[HSE] Ag-Al compound Ag4Al3 in Cm, no. 8, (010) surface, 7.4 Å thin film: density of states within about 0.2 eV of the Fermi energy = 0.255 states/eV per atom
[r²SCAN] CaIr4Si2 in P42/mnm, (001) surface, 9.6 Å film: density of states within about 0.2 eV of the Fermi energy = 0.688 states/eV per atom